Q: What does SevenNet-l3i5 (machine-learned potential) give for Hf2AuNiCu2In2 (space group P-4m2)?
A: The Voigt–Reuss–Hill shear modulus is 26.16 GPa, the VRH Young's modulus is 73.10 GPa, the elastic tensor component C11 is 158.9 GPa, the elastic tensor component C12 is 85.38 GPa, the elastic tensor component C13 is 110.0 GPa and the elastic tensor component C33 is 135.8 GPa.

Q: What does GGA-PBEsol give for Al2Ti (space group Pmmn) (+1.5% biaxial strain in the (001) plane, other dimensions held)?
A: The DOS near EF (about ±0.2 eV) is 0.711 states/eV per atom, the E_strain is 4.503 meV per atom and the ⟨σ∥⟩ (tension positive) is 3.166 GPa.

Task: estimate the BEEF-vdW result for Li6AsSb (space group P-6m2).
Answer: hole conductivity effective mass (directional harmonic mean) 0.421 mₑ

Q: What does SCAN give for Au3Co2Ti3 (space group P-62m)?
A: The DOS near EF (about ±0.2 eV) is 0.689 states/eV per atom.

Q: What does DFT-LDA give for ScGaN2 (space group P-3m1) (remark: doubtful: it includes the strain energy of another functional's geometry)?
A: The E_f is -1.28 eV atom⁻¹.

Task: estimate the MEAM (force field) result for Fe3Mn13 (space group Amm2) (+2.4% biaxial strain in the (100) plane, other dimensions held).
Answer: E_strain 12.31 meV per atom and ⟨σ∥⟩ (tension positive) 6.260 GPa

Task: estimate the rev-vdW-DF2 result for Mo3NbSe7Te (space group P3m1) (+2% biaxial strain in the (0001) plane).
Answer: E_strain 9.781 meV per atom and ⟨σ∥⟩ (tension positive) 3.695 GPa

Q: What does r²SCAN give for Bi3SnGaZn (space group Imm2) (+6.75% shear strain between [001] and [100])?
A: The DOS near EF (about ±0.2 eV) is 0.119 states/eV per atom, the E_strain is 12.14 meV per atom and the shear stress σs is 1.699 GPa.

Task: estimate the r²SCAN result for Mn3BeTe4 (space group P-4m2) (on the lattice of BeZn3Te4).
Answer: highest spin moment of any atom 4.426 μB, DOS near EF (about ±0.2 eV) 0.082 states/eV per atom and spin polarization near the Fermi level -66.27 %

Q: What does GGA-PBEsol give for Al4FeMn3 (space group P4/mmm) (-4.5% uniaxial strain along [001])?
A: The average volume per atom is 12.1 Å³/atom.

Q: What does GGA-PBEsol give for La2ScInO6 (space group P21/c) (at 6 GPa)?
A: The electron effective mass is 0.65 mₑ.

Q: What does HSE give for Mn2WGe (space group P4/mmm) (+1.5% biaxial strain in the (001) plane)?
A: The computed E_gap is 0.00 eV.

Q: What does DFT-LDA give for In2PSb (space group P-4m2) (at 4.5 GPa)?
A: The average volume per atom is 21.9 Å³/atom.

Task: estimate the r²SCAN result for GaBa2O3Br (space group P4/nmm) (at 9 GPa).
Answer: average volume per atom 16.8 Å³/atom

Task: estimate the DFT-LDA result for Au7CoSi2 (space group I4/mmm) (remark: doubtful).
Answer: DOS near EF (about ±0.2 eV) 0.905 states/eV per atom and spin polarization near the Fermi level -62.80 %

Task: estimate the rSCAN result for Mg2Ge3 (space group C2/m).
Answer: average volume per atom 19.2 Å³/atom

Q: What does r²SCAN give for Al2Ag3Sr (space group P6/mmm) (+3% uniaxial strain along [0001])?
A: The a-axis lattice constant is 5.738 angstrom, the lattice parameter c is 4.394 angstrom, the theoretical density is 6.166 g/cm3, the mean NN distance is 2.845 angstrom, the smallest first-neighbour distance of silver is 2.752 angstrom and the longest Ag–X distance (X = first-shell neighbor) is 2.869 angstrom.

Q: What does TM give for wurtzite aluminum nitride (space group P6_3mc)?
A: The hole conductivity effective mass (directional harmonic mean) is 0.692 mₑ.

Q: What does GGA-PBEsol give for AlAgSiO4 (space group I-4)?
A: The a-axis lattice constant is 4.955 angstrom, the lattice parameter c is 7.657 angstrom, the theoretical density is 4.008 g/cm3 and the mean NN distance is 1.760 angstrom.

Q: What does HSE06+D3 give for tellurium dioxide (space group C2/c) (+4.5% shear strain between [100] and [010])?
A: The hole conductivity effective mass (directional harmonic mean) is 1.025 mₑ, the E_strain is 1.491 meV per atom and the shear stress σs is 0.689 GPa.

Task: estimate the SevenNet-l3i5 (machine-learned potential) result for Rh5Ir3 (space group P4/mmm).
Answer: lowest optical phonon frequency at Γ (imaginary shown as negative) 54.03 cm⁻¹

Task: estimate the WC result for Cu2Ag2O3 (space group I4_1/amd) (at 3 GPa) (remark: doubtful).
Answer: DOS near EF (about ±0.4 eV) 0.446 states/eV per atom and highest spin moment of any atom 0.000 μB

Task: estimate the DFT-LDA result for ZrCdN2 (space group I4_1/amd) (+1.5% uniaxial strain along [001]).
Answer: computed smallest valence-to-conduction band gap at the same k-point 1.410 eV

Q: What does MACE-MPA-0+D3(BJ) (machine-learned potential) give for stannite Cu2CdSnS4 (space group I-42m) (+1% uniaxial strain along [100])?
A: The E_strain is 0.211 meV per atom and the σ (uniaxial, tension positive) is 0.331 GPa.